DFT results

Compound	Symmetry	Method	Result
TiNbMo6	Amm2	r2SCAN meta-GGA	absorption cross section per unit volume of a small sphere in water from 400 to 700 nm 11 μm²/μm³; absorption cross section per unit volume of a small sphere in water from 700 to 1350 nm 3.6 μm²/μm³
H3O3Y	R-3, rhombohedral	r2SCAN meta-GGA	nearest-neighbour O–H distance 0.98 angstrom; nearest-neighbour Y–O distance 2.26 angstrom
Ir5Sc	Cmmm, orthorhombic	r2SCAN meta-GGA	stiffness coefficient c11 473 GPa; stiffness coefficient c12 203 GPa; stiffness coefficient c13 213 GPa; stiffness coefficient c22 458 GPa; stiffness coefficient c23 196 GPa; stiffness coefficient c33 478 GPa
PScTe	Pnma, orthorhombic	r2SCAN meta-GGA	theoretical band gap in the presence of spin-orbit coupling 0.00 eV